Calculated properties

Crystal & Space group & Case & Theory & Remark & Result & measured \\
\hline
GeZn$_3$(100) surface & No. 139 & 4.0 Å film & PBE & doubtful & density of electronic states g(E) within roughly 0.2 eV on either side of the Fermi level 0.522 states/eV per atom & - \\
Ge$_3$N$_8$SiSn$_2$ & No. 6 & - & PBE & - & length of lattice vector a 8.214 Å; b-axis length 3.189 Å; c lattice constant 8.269 Å; density 5.189 g/cc; average distance from each atom to its closest neighbor 1.851 Å; angle β between the conventional lattice vectors a and c 118.4 degrees & - \\
Cl$_6$CsPtRb & No. 216 & - & RPBE & - & calculated E$_{gap}$ 1.9 eV & - \\
BiNaO$_6$Ti$_2$ & No. 146 & niobium incorporated on the titanium sublattice (Nb$_{Ti}$) (6-fold site), 25% Nb & HSE06 & - & calculated largest E$_g$ near the Fermi energy 3.420 eV; calculated E$_{LUMO}$ − E$_{HOMO}$ 0.000 eV; maximum local spin moment 0.234 μB & undoped Na0.5Bi0.5TiO3 (alloy, R3c): optical gap = 3.03 eV (ceramic, direct-gap Tauc plot, UV-visible Tauc plot) \\
ordered Hg$_{0.5}$Zn$_{0.5}$S & No. 3 & iodine incorporated on the sulfur sublattice (I$_{S}$) (site 2 of 4), 8.33% I & r2SCAN & - & length of lattice vector a 7.025 Å; b-axis length 3.892 Å; c lattice constant 9.304 Å; average of the 4 shortest interatomic distances from the doping site 2.951 Å; volumetric strain based on volume per atom 3.760 % & - \\
rhombohedral Bi & R-3m & - & r²SCAN+rVV10 & doubtful & density of electronic states g(E) within roughly 0.2 eV on either side of the Fermi level 0.056 states/eV per atom & - \\
Al$_3$CuIn$_2$O$_8$ & No. 1 & tin incorporated on the indium sublattice (Sn$_{In}$) (site 2 of 2), 1 in 4 & r2SCAN & - & density of electronic states g(E) within roughly 0.4 eV on either side of the Fermi level 0.048 states/eV per atom & - \\
chalcopyrite AgGaS2 & I-42d & (110) surface, 6.0 Å film & LDA & - & EA 4.4 eV & - \\